{"compound": "D019 Co₃Pt", "method": "PBE", "E_form [eV atom⁻¹]": -0.09}
{"compound": "PaCCl", "space_group": "P2₁3, #198", "method": "r2SCAN+rVV10", "E_form [eV atom⁻¹]": -0.99}
{"compound": "MnNiSb₂", "space_group": "P-3m1, #164", "method": "r2SCAN", "E_form [eV atom⁻¹]": -0.21}
{"compound": "AgBiOI₂", "space_group": "P2₁/m, #11", "method": "PBEsol", "E_form [eV atom⁻¹]": -0.66}
{"compound": "RbMn₂AlO₆", "space_group": "P2/m, #10", "method": "r2SCAN+rVV10", "E_form [eV atom⁻¹]": -2.43}
{"compound": "TcP2O7", "space_group": "C2/c", "method": "r2SCAN", "E_form [eV atom⁻¹]": -2.13}
{"compound": "TaNb2S6", "space_group": "P-31m", "method": "PBE", "E_form [eV atom⁻¹]": -1.04}
{"compound": "Ti₂ReRu₃Ge₂", "space_group": "Pn-3m, #224", "method": "r2SCAN", "E_form [eV atom⁻¹]": -0.58}
{"compound": "BaGdAuTe₃", "space_group": "Cmcm, #63", "method": "PBE", "E_form [eV atom⁻¹]": -1.27}
{"compound": "BaLa₂NiO₅", "space_group": "Immm, #71", "method": "r2SCAN+U", "E_form [eV atom⁻¹]": -3.01}
{"compound": "Sr₂CuNiO₄", "space_group": "P4/mmm, #123", "method": "r2SCAN", "E_form [eV atom⁻¹]": -1.95}
{"compound": "I-Cu₂WSe₄", "method": "r2SCAN+rVV10", "E_form [eV atom⁻¹]": -0.36}